cubic Ba2RuCdO6 (Fm-3m, #225) by r²SCAN => theoretical density 6.772 g/cm^3, mean NN distance 2.152 Å, lattice constant a 8.305 Å, ⟨d⟩ from the Cd site to its 6 NNs 2.238 Å